Formula; Symmetry; System; Method; Remark; Highest zone-center phonon [cm-1]; experiment
KNa₂Au₃SbP; R3m, #160; -1.6% biaxial strain in the (0001) plane; r²SCAN; without LO-TO splitting; 326; -
Ru2SiP; P4/mmm; -; GGA-PBEsol; without LO-TO splitting; 458; -
TiRhAg2; I4/mmm; -; HSE06; without LO-TO splitting; 233; -
chalcopyrite CuInTe₂; -; -0.5% biaxial strain in the (110) plane; HSE06; without LO-TO splitting; 173; -
VWIrNi; Pmmm, #47; -; HSE12; without LO-TO splitting; 281; -
CaSiTeO₆; P-6c2, #188; -; r²SCAN+D3(BJ)-ATM; without LO-TO splitting; 832; -
ilmenite-type CaSnO₃; -; -3% uniaxial strain along [11-20]; r²SCAN; without LO-TO splitting; 633; -
In3ScAl2Sb6; Pmm2; -; r²SCAN; without LO-TO splitting; 302; -
Nb₃Ru; Fm-3m, #225; -; GGA-PBEsol; without LO-TO splitting; 235; -
Cu₂Al₂SeS₃; C2, #5; +1% uniaxial strain along [010]; PET-OMAD-S (machine-learned potential); without LO-TO splitting; 425; -
rhombohedral GeTe; -; +3.6% shear strain between [11-20] and [1-100]; r²SCAN; without LO-TO splitting; 160; unstrained GeTe (rhombohedral, R3m): highest zone-centre phonon 122 cm⁻¹ (A1 mode, Raman)
EuSc₂O₄I; P4/mmm, #123; -; r²SCAN; without LO-TO splitting; 560; -
magnetite (Fe3O4); Fd-3m; at 5 GPa; GGA-PBEsol; "doubtful: the run may have ended in a false, metastable or unconverged electronic or spin state; without LO-TO splitting"; 644; Fe3O4 (magnetite, Fd-3m) at ambient pressure: highest zone-centre phonon 668 cm⁻¹ (single crystal, A1g, highest of the Raman-active modes, polarized Raman)
corundum Ir₂O₃; -; -; MACE-MPA-0 (machine-learned potential); without LO-TO splitting; 505; -
MgTi2O4; Fd-3m; +2% uniaxial strain along [001], other dimensions held; GGA-PBEsol; without LO-TO splitting; 627; -
RbKSb₂S₄; C2, #5; +1.6% biaxial strain in the (001) plane, other dimensions held; PET-OMat-S+D3(BJ) (machine-learned potential); without LO-TO splitting; 327; -